DFT results

4H-silicon carbide (P63mc, No. 186), Si vacancy paired with F replacing C, 4H, q = +1, S = 1, Si(h) and C(k) sites, approx. Cs point group
functional: DD-PBE0 on HSE06 geometries
net spin magnetization summed over all C sites: 1.87 electrons
net spin magnetization summed over all F sites: 0.00 electrons
net spin magnetization summed over all Si sites: 0.12 electrons